Calculated properties

DFT-r2SCAN gives tetragonal Ga4PdRh3La2 (P-4m2, No. 115) a Re(ε) at 633 nm of 0.11 and an imaginary part of the dielectric function at 633 nm of 17.
DFT-r2SCAN predicts that hexagonal Mo3CsS3 (P63/m, No. 176) has a Re(ε) at 633 nm of 12 and an imaginary part of the dielectric function at 633 nm of 3.0.
DFT-r2SCAN predicts that tetragonal ZnCu3La2Ge4 (P-4m2, No. 115) has a Re(ε) at 633 nm of 4.2 and an imaginary part of the dielectric function at 633 nm of 22.
DFT-r2SCAN predicts that monoclinic NbHfCa2As4 (P2/m, No. 10) has a Re(ε) at 633 nm of 5.3 and an imaginary part of the dielectric function at 633 nm of 8.9.
DFT-r2SCAN gives monoclinic TiSc5P6 (C2/m, No. 12) a Re(ε) at 633 nm of 9.2 and an imaginary part of the dielectric function at 633 nm of 14.
DFT-r2SCAN gives tetragonal ZnIrCaGe2 (I-4m2, No. 119) a Re(ε) at 633 nm of 1.7 and an imaginary part of the dielectric function at 633 nm of 9.4.
DFT-r2SCAN gives Fe2NiPt3 (P4/mmm) a Re(ε) at 633 nm of -4.5 and an imaginary part of the dielectric function at 633 nm of 29.
DFT-r2SCAN predicts that Sc4AgIn3 (P4/mmm) has a Re(ε) at 633 nm of 1.4 and an imaginary part of the dielectric function at 633 nm of 17.